{"formula": "Ra₂Pb(BO₃)₂", "sg": "C2/m", "xc": "DFT (r2SCAN)", "density [g/cm³]": 7.48, "energy above competing phases [meV/atom]": 17, "cohesive energy [eV/atom]": 5.77}
{"formula": "K2AgBi", "sg": "Cmcm", "xc": "r²SCAN+rVV10", "density [g/cm³]": 4.72, "energy above competing phases [meV/atom]": -17, "cohesive energy [eV/atom]": 2.29}
{"formula": "NaNbMoO₆", "sg": "P2₁", "xc": "DFT (r2SCAN)", "density [g/cm³]": 4.49, "energy above competing phases [meV/atom]": 36, "cohesive energy [eV/atom]": 5.79}
{"formula": "TiMoBeGe", "sg": "P21/m", "xc": "DFT (r2SCAN)", "density [g/cm³]": 6.87, "cohesive energy [eV/atom]": 4.89, "states at Fermi level [per eV per atom]": 0.286}
{"formula": "CaAl₂Ge₂", "sg": "P3̄m1", "xc": "DFT (r2SCAN)", "density [g/cm³]": 3.69, "cohesive energy [eV/atom]": 3.89, "states at Fermi level [per eV per atom]": 0.054}
{"formula": "Na₂Ti₂Sb₂O", "sg": "I4/mmm", "xc": "DFT (r2SCAN)", "density [g/cm³]": 4.65, "energy above competing phases [meV/atom]": -48, "cohesive energy [eV/atom]": 4.03, "states at Fermi level [per eV per atom]": 0.05}
{"formula": "Th2AsPo5", "sg": "Amm2", "xc": "r²SCAN+rVV10", "density [g/cm³]": 10.00, "cohesive energy [eV/atom]": 4.31, "states at Fermi level [per eV per atom]": 0.222}
{"formula": "LuGaH", "sg": "Cmcm", "xc": "r²SCAN+rVV10", "density [g/cm³]": 9.49, "energy above competing phases [meV/atom]": 31, "cohesive energy [eV/atom]": 4.01, "states at Fermi level [per eV per atom]": 0.31}
{"formula": "PaSi3", "sg": "Pm-3m", "xc": "DFT (r2SCAN)", "density [g/cm³]": 7.59, "energy above competing phases [meV/atom]": 53, "cohesive energy [eV/atom]": 5.41, "states at Fermi level [per eV per atom]": 0.56}
{"formula": "C15 ScIr₂", "sg": "Fd3̄m", "xc": "DFT (r2SCAN)", "density [g/cm³]": 14.32, "energy above competing phases [meV/atom]": 37, "cohesive energy [eV/atom]": 6.90, "states at Fermi level [per eV per atom]": 0.61}
{"formula": "Th₃IrGa₂Al₃", "sg": "P6̄2m", "xc": "DFT (r2SCAN)", "density [g/cm³]": 9.41, "energy above competing phases [meV/atom]": 21, "cohesive energy [eV/atom]": 5.35, "states at Fermi level [per eV per atom]": 0.31}
{"formula": "AgVO3", "sg": "R3c", "xc": "DFT (r2SCAN)", "density [g/cm³]": 6.14, "energy above competing phases [meV/atom]": 93, "cohesive energy [eV/atom]": 4.97, "expt.": "AgVO3 (orthorhombic): density = 5200 kg/m³"}
{"formula": "MgGeTe₂", "sg": "R3̄m", "xc": "r²SCAN+rVV10", "density [g/cm³]": 5.53, "energy above competing phases [meV/atom]": 80, "cohesive energy [eV/atom]": 3.19}
{"formula": "Ni₃GeTe₂", "sg": "P6₃/mmc", "xc": "r²SCAN+rVV10", "density [g/cm³]": 7.70, "energy above competing phases [meV/atom]": 6, "cohesive energy [eV/atom]": 4.22, "states at Fermi level [per eV per atom]": 0.56, "expt.": "density = 7.89 g/cm³ (hexagonal, X-ray density)"}
{"formula": "HfTiGaC", "sg": "P-3m1", "xc": "DFT (r2SCAN)", "density [g/cm³]": 8.55, "energy above competing phases [meV/atom]": 44, "cohesive energy [eV/atom]": 6.19, "states at Fermi level [per eV per atom]": 0.30}
{"formula": "SrAuGe", "sg": "P-6m2", "xc": "DFT (r2SCAN)", "density [g/cm³]": 7.83, "energy above competing phases [meV/atom]": -3, "cohesive energy [eV/atom]": 3.77, "states at Fermi level [per eV per atom]": 0.47}